First-principles data

Q: What does transition-state theory on rev-vdW-DF2//r²SCAN+rVV10 give for H2 adsorbed on amorphous WO3 with 4.1 OH per nm² (a model of tungsten's native oxide), carrying the product of O-H* + Mo(NtBu)2(NMe2)2 → O-Mo(NtBu)2(NMe2)* + HNMe2 (1.46 nm² surface unit cell, gas-phase pressure of 10 Pa) (remark: not checked against measurements; one patch of a glass that a learned potential made; the precursor's own reaction is doubtful)?
A: The log10 of the equilibrium fractional coverage of the molecular (non-dissociated) precursor state at 250 °C, ignoring its reactions is -7.9.

Task: estimate the transition-state theory on rev-vdW-DF2//r²SCAN+rVV10 result for tricarbonyl(trimethylenemethane)ruthenium adsorbed on a full inhibitor layer of diethyl disulfide (bound by Et2S2 → 2 C2H5S*; 2.8 per nm²), less one molecule per cell, on bare TiN(100) surface (1.78 nm² surface unit cell, gas-phase pressure of 10 Pa) (remark: not checked against measurements; with estimated vibrations).
Answer: log10 of the equilibrium fractional coverage of the molecular (non-dissociated) precursor state at 250 °C, ignoring its reactions -7.6

Q: What does transition-state theory on rev-vdW-DF2//r²SCAN+rVV10 give for H2 adsorbed on a full inhibitor layer of pyridine (bound by pyridine → C5H4N* + H*; 3.8 per nm²) on bare TiSi2(001) in the C54 phase (1.57 nm² surface unit cell, gas-phase pressure of 10 Pa) (remark: r2SCAN+rVV10 missed its lab check on layers' densities and losses; may be too slow, as its settled product isn't used; the slab has a lower form)?
A: The log10 of the equilibrium fractional coverage of the molecular (non-dissociated) precursor state at 250 °C, ignoring its reactions is -9.8.

Q: What does transition-state theory on HSE06-D3(BJ)//r²SCAN+rVV10 give for RuO4 adsorbed on hydroxylated rutile SnO2(110) carrying 4.7 terminal OH per nm² and 4.7 bridging OH per nm² (1.29 nm² surface unit cell, gas-phase pressure of 10 Pa) (remark: not checked against measurements; sensitive to the slab's thickness)?
A: The log10 of the equilibrium fractional coverage of the molecular (non-dissociated) precursor state at 250 °C, ignoring its reactions is -7.1.

Q: What does transition-state theory on optB88-vdW//r²SCAN+rVV10 give for H2 adsorbed on amorphous HfO2 with 6.7 OH per nm², carrying the product of O-H* + MoO2Br2 → O-MoO2Br* + HBr (1.19 nm² cell, gas at 10 Pa) (remark: not checked against measurements; one patch of a glass that a learned potential made)?
A: The log10 of the equilibrium fractional coverage of the molecular (non-dissociated) precursor state at 250 °C, ignoring its reactions is -7.3.

Task: estimate the transition-state theory on optB88-vdW//r²SCAN+rVV10 result for bis(ethylcyclopentadienyl)ruthenium adsorbed on a full inhibitor layer of (dimethylamino)trimethylsilane (bound by SiMe3(NMe2) → SiC3H9* + C2H6N*; 1.1 per nm²) on Ru(0001), with a quarter layer of O in hcp hollows (2×2) (1.76 nm² cell, gas at 10 Pa) (remark: not checked against measurements; with estimated vibrations).
Answer: log10 of the equilibrium fractional coverage of the molecular (non-dissociated) precursor state at 250 °C, ignoring its reactions -3.9

Q: What does transition-state theory on HSE06-D3(BJ)//r²SCAN+rVV10 give for MoO2Cl2 adsorbed on a full inhibitor layer of acetic acid (bound by AcOH + OH* → C2H3O2* + H2O; 4.1 per nm²), less one molecule per cell, on amorphous MoO3 with 4.1 × 10¹⁴ OH/cm² (model of Mo native oxide) (1.46 nm² surface unit cell, gas-phase pressure of 10 Pa) (remark: not checked against measurements; a structure isn't fully relaxed; one patch of a glass that a learned potential made; the reference layer relaxed to a lower form; with estimated vibrations)?
A: The log10 of the equilibrium fractional coverage of the molecular (non-dissociated) precursor state at 400 °C, ignoring its reactions is -9.1.

Q: What does transition-state theory on HSE06-D3(BJ)//r²SCAN+rVV10 give for H2 adsorbed on Si(100)-(2×1), with one H on each dimer atom, carrying the product of RuO4 → RuO3* + O* (with further changes of bonds, opening one of the surface's Si-Si bonds, with one of its O inserted into a bond of the surface) (1.18 nm² cell, gas at 10 Pa) (remark: not checked against measurements; the precursor's own reaction is doubtful; the reference surface relaxed to a lower form)?
A: The log10 of the equilibrium fractional coverage of the molecular (non-dissociated) precursor state at 250 °C, ignoring its reactions is -7.3.